Calculated properties

CsNa2As [R-3m] | rev-vdW-DF2 (remark: doubtful: it includes the strain energy of another functional's geometry) | formation energy: -0.38 eV per atom
PdIn₂ [R3̄m, rhombohedral] | r2SCAN | formation energy: -0.27 eV per atom
In2Ga3P3Te3 [Pmm2] | LDA | formation energy: -0.30 eV per atom
AgAuTlBiCl₆ [R3, rhombohedral] | AM05 | formation energy: -0.61 eV per atom
NbSn₂ [I4/mcm, tetragonal] | rSCAN | formation energy: -0.09 eV per atom
LaPtSi₃ [I4mm, tetragonal] | r2SCAN | formation energy: -0.88 eV per atom
Zr₄ZnInN₂ [P6̄m2, hexagonal] | r2SCAN | formation energy: -1.16 eV per atom
Y₄CuAg₃Sn₂ [Cm, monoclinic] | GAM (remark: doubtful: it relaxed to a cell whose proportions differ from the given one's by over 8%) | formation energy: -0.26 eV per atom
Zr₅MoSi₄ [P4/m, tetragonal] | HSE06 | formation energy: -0.93 eV per atom
LiHgBiF₆ [P3, trigonal] | AM05 (remark: doubtful: it includes the strain energy of another functional's geometry) | formation energy: -2.14 eV per atom
ZrTaRu [I4mm, tetragonal] | LDA (remark: doubtful: it includes the strain energy of another functional's geometry) | formation energy: -0.34 eV per atom
Sc₃MoRu₂ [P4/mmm, tetragonal] | PET-OMAD-S (machine-learned potential) | formation energy: -0.23 eV per atom